[DFT-r2SCAN] RbMnI3 [P-1], neutral Li interstitial, 30-atom cell: calculated widest gap in the density of states around E_F = 2.242 eV, calculated energy of the lowest unoccupied state relative to the highest occupied state = 0.023 eV
[BEEF-vdW] Ti₃Sc₅N₈ [R-3m], neutral antisite titanium on the scandium sublattice (Ti_Sc) (site 3 of 3), 32 atoms/cell: density of states within about 0.4 eV of the Fermi energy = 0.297 states/eV per atom